trigonal MgS4Se2Zn5 (space group #156), ε_biax = +2% in the (0001) plane, all other strains zero
functional: PBEsol+D3(BJ)
strain energy E_s: 9.037 meV atom⁻¹
average in-plane stress (tensile positive): 3.387 GPa

monoclinic Cd2HfO4 (space group #12)
functional: r²SCAN
mean atomic volume: 13.5 Å3/atom

tetragonal AgLa3 (space group #123)
functional: HSE
N(E) within ~0.2 eV of E_F: 1.175 states/eV per atom
⟨v_F⟩: 2.974 10⁵ m/s

cubic Cu4InSc (space group #216), uniaxial strain ∥ [001]: +2.4%
functional: r²SCAN
remark: without LO-TO splitting
highest Γ-point phonon frequency: 299 1/cm

α-IrV, uniaxial ε_[100] = -1.5%, ε_⊥ = 0
functional: GGA-PBEsol
remark: doubtful: the average over energy may be far from the value at the Fermi level itself, and can even change the other way
N(E) within ~0.2 eV of E_F: 0.645 states/eV per atom

MnCoRuSn (space group Pmmm)
functional: LDA
total magnetic moment per atom: 1.01 μB per atom

tetragonal Hf3Nb5Ru4 (space group #139)
functional: LDA
remark: doubtful: it includes the strain energy of another functional's geometry
Hf2Ru–Nb2Ru mixing energy (P4/mmm endmembers as reference): 31.20 meV atom⁻¹

SnSc2Se4 (space group R-3m)
functional: rVV10
conduction-band effective mass: 1.95 m_e

tetragonal Ga4Sb2SnTe (space group #121), 4 GPa
functional: Hartree-Fock
mean atomic volume: 29.0 Å3/atom

monoclinic gallium tantalate (space group #12)
functional: r²SCAN
remark: doubtful
conduction-band effective mass: 1.50 m_e

MgY2GeO6 (space group R-3)
functional: r²SCAN+rVV10
conduction-band effective mass: 2.42 m_e

La2TiNbGe2 (space group P-4m2)
functional: r²SCAN
mean atomic volume: 23.7 Å3/atom

orthorhombic Al6FeHfOs2Ti2 (space group #44)
functional: GGA-PBEsol
B_0: 175 GPa

tetragonal Ni5SbTe2 (space group #139), 4 GPa
functional: r²SCAN+rVV10
mean atomic volume: 15.9 Å3/atom

cubic Cu2MgY (space group #225)
functional: PET-MAD-S 1.6 (machine-learned potential)
polycrystalline longitudinal sound velocity: 4.315 km/s
aggregate shear-wave velocity V_S: 2.243 km/s
Debye temperature from elastic wave velocities: 283.7 K

orthorhombic S2SeZn3 (space group #31)
functional: PET-OMAD-S (machine-learned potential)
E_f: -0.77 eV per atom